Fe3Al2B2 (Cmmm), (110) slab, 5.7 Å film / PBEsol+DMFT / highest long-lived on-site d-electron moment in the paramagnetic (PM) phase: 1.504 μ_B / max. instantaneous d moment: 2.165 μ_B / quasiparticle mass renormalization: 2.651
Zr6RhSb2 (P31m), neutral Rh-on-Sb antisite, 27-atom cell / DFT-r2SCAN / mean outward displacement of first-shell atoms from the defect site: -0.042 Å / largest host-atom relaxation distance: 0.147 Å